Simulation summary

crystal & symmetry & functional & remark & calculated band gap [eV] \\
\hline
NaHoGeO4 & Pnma & r2SCAN meta-GGA & 4f levels left out & 4.38 \\